Simulation summary

## Pd2Zn3Al2 (C2/m, No. 12)
vdW-DF-cx results
softest optical mode frequency at q = 0 (negative if unstable): 108.3 cm-1

## Ti6CoCu5 (Cmm2, No. 35), (010) slab, 19.4 Å slab
DFT (LDA) results
electronic DOS in a window of about ±0.2 eV centered on the Fermi energy: 0.698 states/eV per atom

## TaNb4VC3 (P3m1, No. 156), substitutional germanium on the carbon site (next to 3 Nb and 3 V), site fraction 1/12
r2SCAN+SOC results
electronic DOS in a window of about ±0.4 eV centered on the Fermi energy: 0.524 states/eV per atom

## TaMoSe3Te (Cm, No. 8), ultrathin sheet, 2 layers thick
MS-B86bl results
electronic DOS in a window of about ±0.2 eV centered on the Fermi energy: 0.269 states/eV per atom

## CdHg7Te8 (Cm), Sb substituting for Te (site 3 of 8), 1 in 24
DFT-HSE06 results
remark: doubtful: it includes the strain energy of another functional's geometry
substitution energy E_sub: 1.20 eV

## BaSrCu6O8 (Immm)
MACE-MPA-0 (machine-learned potential) results
arithmetic mean of the Voigt and Reuss shear moduli: 36.58 GPa
Young's modulus E in the Hill approximation: 94.16 GPa
ω_max(Γ) of the simulation cell: 540.0 cm-1
BaCu3O4–SrCu3O4 mixing energy (Cmmm endmembers as reference): 3.205 meV atom⁻¹
Voigt-Reuss-Hill Poisson ratio ν_VRH: 0.287
polycrystalline longitudinal sound velocity: 4.875 km/s

## LaCu3Ge2 (P63/mmc, No. 194)
DFT-HSE06 results
calculated Eg: 0.00 eV

## La2AgGa10 (C2/m, No. 12), neutral gallium vacancy (site 3 of 4), supercell size: 26 atoms
DFT-HSE06 results
electronic DOS in a window of about ±0.4 eV centered on the Fermi energy: 0.278 states/eV per atom

## Ti3PtO (I4/mcm, No. 140)
DFT-HSE06 results
electronic DOS in a window of about ±0.4 eV centered on the Fermi energy: 0.678 states/eV per atom

## In2SnGeTe4 (P2/m), neutral Sn-on-Ge antisite, 32-atom cell
DFT-PBEsol results
electronic DOS in a window of about ±0.4 eV centered on the Fermi energy: 0.414 states/eV per atom

## Cu2WO4 (P-1), Ca substituting for Cu (site 1 of 5), 1 in 8
TASK results
total magnetic moment per cell: 0.998 μB
maximum local spin moment: 0.605 μB

## Cs2ZrBr5I (I4mm, No. 107), neutral lithium in an interstitial position, pure-element reservoirs, 36-atom supercell
DFT-r2SCAN results
defect formation enthalpy ΔHf: -0.72 eV

## Ru3RhAl4 (P4/mmm, No. 123), (110) slab, 6.3 Å slab
DFT-PBEsol results
electronic DOS in a window of about ±0.2 eV centered on the Fermi energy: 0.903 states/eV per atom

## Y3ScO (R-3m, No. 166)
DFT-HSE06 results
electronic DOS in a window of about ±0.4 eV centered on the Fermi energy: 0.999 states/eV per atom

## SrMgCu2Ga2 (P-3m1)
PET-MAD-S 1.6 (machine-learned potential) results
softest optical mode frequency at q = 0 (negative if unstable): 82.84 cm-1

## HfZrTaTeSe5 (Cm, No. 8)
r2SCAN+D3(BJ) results
electronic DOS in a window of about ±0.4 eV centered on the Fermi energy: 0.365 states/eV per atom
HfZrTaTe6–HfZrTaSe6 mixing energy (Cm endmembers as reference): 11.79 meV atom⁻¹